When an O vacancy with added 2 H near the interface of amorphous HfO2 on amorphous InGaZn4O7 (0.6 Å into the amorphous InGaZn4O7 from interface 1) is calculated with DFT-r2SCAN (remark: one site in one model; a metastable level in HSE06; the glass itself may hold the carrier; the same calculation in HSE06 missed its lab check), the ε(+1/0) − E<sub>VBM</sub>, a-InGaZn<sub>4</sub>O<sub>7</sub> is 0.88 eV.
We ran transition-state theory on rev-vdW-DF2//r2SCAN+rVV10 (no better than guessing on published processes) on the initial uptake of dichlorobis(cyclopentadienyl)hafnium with no inhibitor on amorphous WO3 with 4.1 OH per nm² (a model of tungsten's native oxide) versus amorphous SiO2 with 4.1 OH per nm² (precursor at 10 Pa) (remark: this method missed its lab check on sticking probabilities; first steps on ideal surfaces, not a film's selectivity; one patch of a glass that a learned potential made; the limits are for a further step that takes 1 s or no time; the reference surface relaxed to a lower form; the slab has a lower form; this approach missed its lab check on selectivity; uptake on SiO2 may be too low; uptake on oxidised W may be too low) and found that its lower-bound estimate of the decadic logarithm of the uptake-rate ratio of oxidised W to SiO<sub>2</sub> at 150 °C is 1.0, its lower-bound estimate of the decadic logarithm of the uptake-rate ratio of oxidised W to SiO<sub>2</sub> at 250 °C is 0.9, its lower-bound estimate of the decadic logarithm of the uptake-rate ratio of oxidised W to SiO<sub>2</sub> at 350 °C is 0.9, its upper limit of log10 of the uptake rate on oxidized W over that on SiO<sub>2</sub> at 150 °C is 3.4, its upper limit of log10 of the uptake rate on oxidized W over that on SiO<sub>2</sub> at 250 °C is 3.1 and its upper limit of log10 of the uptake rate on oxidized W over that on SiO<sub>2</sub> at 350 °C is 2.8.
We ran PBEsol on HSE06 geometries on a Mg atom occupying a Ti lattice site (Mg<sub>Ti</sub>) in tetragonal SrTiO<sub>3</sub> (space group I4/mcm) (charge -1, spin 1/2, about C1 symmetry, nucleus: Sr with 12 O at 2.61 to 2.92 Å, 2.61 Å from the atom with the most spin) (remark: this charge is never the stable one; some of the distortion may be the host's own) and found that its nuclear quadrupole coupling constant of ⁸⁷Sr is 14.6 MHz and its integrated spin magnetization in the atom's Voronoi volume is -0.002 electrons.
When the reaction [C8H10N]* + Ru(EtCp)2 → EtCp* + [C8H10N]Ru(EtCp)* (Ru(EtCp)2 = bis(ethylcyclopentadienyl)ruthenium) at a full inhibitor layer of N,N-dimethylaniline (bound by PhNMe2 → C8H10N* + ½ H2; 1.9 per nm²) on bare Ru(0001) slab (1.57 nm² supercell) is calculated with r2SCAN+rVV10 (remark: not checked against measurements; a structure isn't fully relaxed; from a constrained structure, not a true saddle), the E<sub>TS</sub> relative to the separated reactants is 5.96 eV and the activation barrier relative to the adsorbed state is 6.85 eV.
We ran PBE0-D3(BJ)//ωB97X-D3(BJ) on gaseous BH(NMe2)2 (name: bis(dimethylamino)borane) and found that its vertical ionization energy is 7.57 eV.
We ran transition-state theory on ωB97M-V//r2SCAN+rVV10 on the reaction Mo(NtBu)2(NMe2)* + H2 → MoH(NtBu)(NHtBu)(NMe2)* on amorphous Si3N4 with 4.3 NH2 and 4.3 NH per nm², carrying the product of N-H* + Mo(NtBu)2(NMe2)2 → N-Mo(NtBu)2(NMe2)* + HNMe2 (supercell area 2.33 nm², p<sub>gas</sub> = 10 Pa) (remark: not checked against measurements; its edge-sharing tetrahedra may be unusually reactive; one patch of a glass that a learned potential made; the product can fall back, so it assumes a further step that takes 1 s; the slab has a lower form; with estimated vibrations) and found that its log10(net TOF / s⁻¹) at 150 °C, without competing reactions is -14.6, its log10(net TOF / s⁻¹) at 250 °C, without competing reactions is -14.0, its log10(net TOF / s⁻¹) at 350 °C, without competing reactions is -13.7 and its log10(net TOF / s⁻¹) at 450 °C, without competing reactions is -13.4.
When a shorted capacitor of monoclinic (P21/c) HfO2 (001) between Ti-ended TiN(111) electrodes (8 cation planes thick, clamped to the polar phase's lattice, twofold axis a along the polar phase's long axis, rock-salt TiN strained to fit the film, abrupt single-domain model, planes counted from an interface, mean of both sides) is calculated with r2SCAN+rVV10 (remark: not checked against measurements), the layer-resolved density of states at E<sub>F</sub> for cation layer 1 is 0.15 per eV per cation, the layer-resolved density of states at E<sub>F</sub> for cation layer 2 is 0.00815 per eV per cation, the layer-resolved density of states at E<sub>F</sub> for cation layer 3 is 0.000585 per eV per cation and the layer-resolved density of states at E<sub>F</sub> for cation layer 4 is 4.45e-05 per eV per cation.
When B1-phase AlN with B occupying 12.5% and Y occupying 12.5% of cation sites (no applied stress, one SQS realization with cell contents Al<sub>36</sub>B<sub>6</sub>Y<sub>6</sub>N<sub>48</sub>) is calculated with DFT-PBEsol (remark: the same calculation in r2SCAN+rVV10 missed its lab check), the total energy relative to the wurtzite structure is 234.1 meV per formula unit.
When O⁺ elimination from RhOCl⁺ in vacuum to yield RhCl is calculated with ωB97M-V//ωB97X-D3(BJ) (remark: not checked against measurements; a ground state's spin is unsure), the dissociation energy D_0 is 7.29 eV.
We ran rev-vdW-DF2//r2SCAN+rVV10 on tricarbonyl(trimethylenemethane)ruthenium adsorbed on a full inhibitor layer of acetic acid (bound by AcOH → C2H3O2* + ½ H2; 7.4 per nm²), less one molecule per cell, on bare W(110) slab (1.48 nm² supercell) (remark: not checked against measurements) and found that its energy of molecular adsorption, with negative values meaning bound is -0.26 eV.
We ran DFT-r2SCAN on a Ga atom (bonded to 4 O; 2.76 Å from the defect) at an O vacancy holding two H (charge +2; as one H on metal and a hydroxyl; the missing O was bonded to 3 Ga; nearest metals Ga at 1.8 Å, Ga at 1.9 Å, Ga at 2.2 Å, Ga at 2.8 Å and Ga at 2.9 Å) in amorphous form of Ga<sub>2</sub>O<sub>3</sub> (remark: not checked against measurements; a learned potential made the glass; without the cell's charged background, about 0.2 eV higher per unit of positive charge; with the core hole its sign may differ) and found that its initial-state gallium 1s core-electron binding energy minus its mean value in the film without defects is 0.50 eV and its defect-induced initial-state shift in the Ga 1s binding energy of the same atom is 0.05 eV.
We ran RPBE//r2SCAN+rVV10 on the etch step (*Si)2(*SiH)SiCl + H2O(g) → (*Si)2SiCl(OH) + *SiH2 (H2O breaking the Si-Si dimer bond) on silicon (100) surface in the 2×1 reconstruction with one hydrogen atom at each end of every dimer (1.18 nm² surface cell) (remark: r2SCAN+rVV10 missed its lab check on barriers) and found that its E<sub>a</sub> (from the adsorbed state) is 1.62 eV, its TS energy relative to isolated reactants is 1.69 eV, its reverse barrier height is 1.82 eV and its effective activation energy E<sub>a</sub>,eff (greatest rise from any state to any later state) is 1.69 eV.
We ran transition-state theory on PBEsol on a single Cu adatom at an Ti-substituted B-type step of Cu(111), with every second edge atom replaced by Ti (remark: the same calculation in r2SCAN+rVV10 missed its lab check on barriers; the added element's arrangement is assumed; the prefactor is assumed, and may be tenfold off; only a scale, as the barrier is under 3 kT) and found that its k<sub>ex</sub>,down per path (T = 25 °C) is 4.6e+11 s⁻¹, its k<sub>ex</sub>,down per path (T = 100 °C) is 6.2e+11 s⁻¹, its k<sub>ex</sub>,down per path (T = 250 °C) is 8.8e+11 s⁻¹ and its k<sub>ex</sub>,down per path (T = 400 °C) is 1.1e+12 s⁻¹.
When a single Sr impurity in carbon-doped silicon oxide (SiCOH) with 25% CH<sub>2</sub> bridging (E<sub>F</sub> = (E<sub>VBM</sub> + E<sub>CBM</sub>)/2) is calculated with r2SCAN+rVV10 on r2SCAN geometries (remark: not checked against measurements; the glass is a bond-switching model), the energetically favoured charge state is 2 e.
We ran r2SCAN+rVV10 on the reaction Si-CH3 + HCl → Si-Cl + CH4 of one molecule with one Si-CH3 bond in carbon-doped oxide (SiCOH) with one CH3 for every three Si (amorphous Si<sub>30</sub>C<sub>10</sub>O<sub>55</sub>H<sub>30</sub> model) (in the reacted structure, from one site chosen for its low-lying saddle point, scissile bond 1.84 Å, target Si with a first shell of 3 O and 1 C, leaving C with 3 H and 1 Si at 110°, 111° and 112° to the scissile bond) (remark: the glass is a bond-switching model) and found that its QTAIM charge of the attacked Si center is 3.20 e and its Bader effective charge of the Cl atom originating from the molecule is -0.76 e.
When Se_N at the perfect basal screw dislocation in GaN (space group P6<sub>3</sub>mc) (Burgers vector 1/3⟨11-20⟩, line along ⟨11-20⟩, core structure: shuffle set, in the middle of a six-membered ring, one defect per 12.7 Å of line) is calculated with DFT-r2SCAN, the nearest-neighbor distance of Se at the dislocation core, charge state +1 is 2.37 Å, the Loewdin partial charge of the selenium atom at the dislocation core, for overall defect charge +1 is -0.02 e, the core-centre distance of the minimum-energy site, charge +1 is 1.4 Å and the excess Voronoi volume of its most stable site in the clean dislocation core, for charge state +1 is 3.2 %.
We ran DFT (LDA) on rock-salt GaN doped with 50 at.% Lu (cation basis) (no applied stress, one SQS realization with cell contents Ga<sub>24</sub>Lu<sub>24</sub>N<sub>48</sub>) (remark: the same calculation in r2SCAN+rVV10 missed its lab check) and found that its total energy relative to the wurtzite structure is 203.9 meV per formula unit.
We ran collision-limit rate theory on CCSD(T)//ωB97X-D3(BJ) on the vapor-phase ligand metathesis of NiCl<sub>2</sub> with AlH<sub>3</sub> giving NiHCl and AlH<sub>2</sub>Cl (remark: not checked against measurements; no saddle was found, and the real rate may be far lower; a large T1 diagnostic; the pair may be trapped as a complex) and found that its decadic logarithm of an upper limit on the reaction rate constant in cm³ per molecule per second at 100 °C in the high-pressure limit is -9.3, its decadic logarithm of an upper limit on the reaction rate constant in cm³ per molecule per second at 200 °C in the high-pressure limit is -9.3, its decadic logarithm of an upper limit on the reaction rate constant in cm³ per molecule per second at 300 °C in the high-pressure limit is -9.3 and its decadic logarithm of an upper limit on the reaction rate constant in cm³ per molecule per second at 400 °C in the high-pressure limit is -9.2.
We ran PBEsol ΔSCF on r2SCAN+rVV10 geometries on a Cl atom (in Cl3Ti; bonded to Ti; one of 2 alike) of the adsorbed product of the step O-H* + TiCl4 → O-TiCl3* + HCl on hydroxylated anatase TiO<sub>2</sub>(001) at a terminal OH coverage of 4.7 nm⁻² (areal coverage of 0.78 per square nanometer) (remark: its lab check passed, but had no case like this; the real surface's full reconstruction is left out; the product may have lower forms) and found that its Cl 2p3/2 core ionization energy (relative to the vacuum level of the surface with no adsorbate, calibrated using one experimental peak) is 203.95 eV.
When polar orthorhombic (Pca21) Hf0.5Zr0.5O2 with Si on 3.12% of the cation sites (stress-free, one quasi-random Zr16Hf15SiO64 cell) is calculated with DFT-HSE06 (remark: not checked against measurements), the a-axis length is 5.249 Å, the b lattice parameter is 5.028 Å and the lattice constant c is 5.070 Å.
We ran PBE0-D3(BJ) on gaseous NiCl2 and found that its electric dipole moment is 0.00 D, its HOMO energy (E<sub>HOMO</sub>) is -9.29 eV, its theoretical ΔE<sub>HOMO</sub>-LUMO is 4.77 eV, its zero-point vibrational energy (ZPVE) is 6.3 kJ/mol and its absolute entropy at 298 K and standard pressure is 284 J/(mol K).
When an isolated pair of neutral H and Zr atoms (lowest electronic state found, head-on collision, by centre-of-mass energy) is calculated with scalar-relativistic LDA (remark: not checked against measurements), the minimum approach distance at an energy of 1 eV is 1.211 Å, the minimum approach distance at an energy of 3 eV is 1.127 Å, the minimum approach distance at an energy of 10 eV is 0.954 Å, the minimum approach distance at an energy of 30 eV is 0.746 Å, the minimum approach distance at an energy of 100 eV is 0.518 Å and the minimum approach distance at an energy of 300 eV is 0.3298 Å.
We ran transition-state theory on rev-vdW-DF2//r2SCAN+rVV10 on HfCl4 adsorbed on a full inhibitor layer of butanethiol (bound by BuSH → C4H9S* + H*; 5.1 per nm²), less one molecule per cell, on bare C54 TiSi<sub>2</sub>(001) surface (1.57 nm² supercell) (remark: not checked against measurements; it binds more strongly between the inhibitors; rates may be too high at low temperature; the slab has a lower form; with estimated vibrations) and found that its base-10 logarithm of the rate constant for desorption of the intact molecule in s⁻¹ at 150 °C is 12.7.
We ran PBE0-D3(BJ)//ωB97X-D3(BJ) on the reaction MoOBr<sub>3</sub>(g) + e⁻ → MoOBr<sub>2</sub>⁺(g) + Br⁻(g) + e⁻ (remark: not checked against measurements) and found that its thermochemical threshold at 0 K is 8.48 eV.
When MoCl5 adsorbed on a full inhibitor layer of acetic acid (bound by AcOH + OH* → C2H3O2* + H2O; 5.7 per nm²), less one molecule per cell, on native oxide of Co metal (wurtzite CoO(0001) model, 5.7 bridging OH groups per nm²) (1.40 nm² supercell) is calculated with r2SCAN+rVV10 (remark: not checked against measurements; it binds more strongly between the inhibitors), the energy of molecular adsorption, with negative values meaning bound is -1.49 eV.
When the gas-phase reaction cyclo[CH(SiI3)CHCHCHCH] → cyclo[C(SiI2)CHCHCHCH] + HI is calculated with optB88-vdW//PBE0-D3(BJ) (remark: not checked against measurements), the ΔH<sub>rxn</sub> at 298 K is 233.8 kJ/mol.
When an O vacancy with 2 N in place of 2 O beside it near the interface of amorphous Al2O3 on bixbyite In2O3(001) (0.1 Å into the amorphous Al2O3 from interface 1) is calculated with DFT-HSE06 (remark: one site in one model; this method missed its lab check), the isotropic HFCC (14N) of the atom with the largest spin population, charge state +1 is 28.4 MHz.
We ran HSE06 (partly with r2SCAN force constants) + T-matrix on interstitial Cu (Cu<sub>i</sub>) in α-Al<sub>2</sub>O<sub>3</sub> (space group R-3c) (in the q = +1 charge state) (remark: not checked against measurements; the defect's scattering is probably a little low; a weak resonance can come from the cell's size) and found that its resonance frequency for phonon scattering is 2.3 THz.
When wurtzite ZnO with Mg on 33.3% of the cation sites ((0001) film at +3% biaxial strain, one quasi-random Zn32Mg16O48 cell, lowest unconstrained path found for polarization reversal in 48 formula units) is calculated with DFT (LDA) (remark: not checked against measurements), the switching barrier E<sub>b</sub> is 45.7 meV per formula unit.
We ran r2SCAN on r2SCAN+rVV10 geometries on Mg in place of Al paired with a vacancy of N at the 180° domain wall on (10-10) in wurtzite AlN (the zigzag inversion boundary IDB*, charge +2, defect at (0.333, 0.667, 0) and (-0.333, 0.333, 0) of the non-polar parent's cell, one defect per 93 Å² of wall) (remark: not checked against measurements; uncorrected for its images' field, which can attract the wall) and found that its defect binding energy at the domain wall, where positive values favour binding is 0.576 eV and its abs(ΔE) between the two domains is 0.000 eV.
When the formation of CHCHCC* and H* from CH<sub>2</sub>CHCC* on the Mo/N-terminated β-Mo<sub>2</sub>N(001) slab is calculated with harmonic transition-state theory on r2SCAN+rVV10//rev-vdW-DF2 (remark: the same calculation in rev-vdW-DF2 missed its lab check on barriers), the log10 of the backward rate constant in site⁻¹ s⁻¹ at 300 °C and unit coverages is 8.2.
We ran transition-state theory on optB88-vdW//r2SCAN+rVV10 on (1-ethyl-1,4-cyclohexadiene)(ethylbenzene)ruthenium adsorbed on a full inhibitor layer of bis(dimethylamino)dimethylsilane (bound by SiMe2(NMe2)2 → SiC4H12N* + C2H6N*; 1.1 per nm²) on pristine (100) surface of TiN (supercell area 1.78 nm², p<sub>gas</sub> = 10 Pa) (remark: not checked against measurements; its electronic state is in doubt; with estimated vibrations) and found that its lg θ<sub>eq</sub> for molecular adsorption at 250 °C, with no reactions considered is -6.7.